Q: What does HSE06 give for gallium incorporated on the silicon sublattice adjacent to titanium incorporated on the silicon sublattice (GaSi–TiSi) in 4H-silicon carbide (4H host, one h and one k site of the Si sublattice, 0 charge state, spin-1/2, near-Cs symmetry) (remark: probably depends on the cell's size)?
A: The total spin population on the C atoms is 0.94 electrons, the total spin population on the Ga atoms is 0.03 electrons, the total spin population on the Si atoms is 0.03 electrons and the total spin population on the Ti atoms is 0.00 electrons.